Calculated properties

compound & case & theory & remark & net growth per cycle (GPC) of Si at 100 °C [atoms/nm²] & net growth per cycle (GPC) of Ti at 100 °C [atoms/nm²] & net growth per cycle (GPC) of Si at 200 °C [atoms/nm²] & net growth per cycle (GPC) of Ti at 200 °C [atoms/nm²] & net growth per cycle (GPC) of Si at 300 °C [atoms/nm²] & net growth per cycle (GPC) of Ti at 300 °C [atoms/nm²] \\
\hline
TiSi$_2$ grown by thermal ALD on Si-terminated C49 TiSi$_2$(021) (lattice axes ordered a < c < b) with the pulse sequence Ti(N(CH$_3$)$_2$)4 → SiH$_3$CH$_3$ & doses: 10 Pa for 2 s then 100 Pa for 10 s, with 5 s purges & a mean-field microkinetic model on RPBE//rev-vdW-DF2 (worse than guessing on published processes) & this model missed its lab check; the model has no sink for the precursor's carbon, so any that stays limits growth; saturation is unsure, as dense layers rebuild the surface; no growth of TiSi2; that may be false, as this functional puts deposition too far uphill & 0.00 & 0.00 & 0.00 & 0.00 & 0.0052 & 0.00 \\